Simulation summary

optB88-vdW//r2SCAN+rVV10 run on amorphous HfO₂ film surface with an areal OH density of 6.7/nm², reaction [C6H6N]* + Hf(OiPr)4 → OiPr* + [C6H6N]Hf(OiPr)3 (Hf(OiPr)4 = tetraisopropoxohafnium) at a full inhibitor layer of aniline (bound by aniline + OH* → C6H6N* + H2O; 4.2 per nm²), simulation cell cross-section 1.19 nm² (remark: not checked against measurements; from a constrained structure, not a true saddle; one patch of a glass that a learned potential made) finished: transition-state level, with the zero of energy at the separated reactants = 0.33 eV
rev-vdW-DF2//r2SCAN+rVV10 run on clean Ru(0001), reaction HfCl4 → HfCl3* + Cl* at a full inhibitor layer of 1,2-ethanedithiol (bound by ethanedithiol → C2H5S2* + ½ H2; 3.2 per nm²), less one molecule per cell,, simulation cell cross-section 1.57 nm² (remark: not checked against measurements; from a constrained structure, not a true saddle) finished: transition-state level, with the zero of energy at the separated reactants = -2.32 eV, activation barrier relative to the adsorbed state = 0.16 eV, change in transition-state energy on inhibition, inhibited minus uninhibited, most favourable site on each surface = 0.00 eV
r2SCAN+rVV10 run on bare TiN(100) surface, reaction [C7H8N]* + Ru(tmm)(CO)3 → [C7H8N]Ru(tmm)(CO)2* + CO (Ru(tmm)(CO)3 = tricarbonyl(trimethylenemethane)ruthenium) at a full inhibitor layer of p-toluidine (bound by toluidine → C7H8N* + ½ H2; 5.6 per nm²), less one molecule per cell,, simulation cell cross-section 1.78 nm² (remark: not checked against measurements; from a constrained structure, not a true saddle) finished: transition-state level, with the zero of energy at the separated reactants = 8.75 eV
optB88-vdW//r2SCAN+rVV10 run on clean Cu(100), reaction MoCl5 → MoCl4* + Cl* at a full inhibitor layer of (dimethylamino)trimethylsilane (bound by SiMe3(NMe2) → SiC5H14N* + ½ H2; 2.0 per nm²), less one molecule per cell,, simulation cell cross-section 1.01 nm² (remark: not checked against measurements) finished: transition-state level, with the zero of energy at the separated reactants = -3.32 eV, activation barrier relative to the adsorbed state = 0.30 eV, change in transition-state energy on inhibition, inhibited minus uninhibited, most favourable site on each surface = -0.31 eV, energy change of reaction from isolated reactants to adsorbed products = -3.49 eV